Simulation summary

r2SCAN meta-GGA run on YScPd4Al2 (P-6m2) finished: bulk elastic modulus = 121 GPa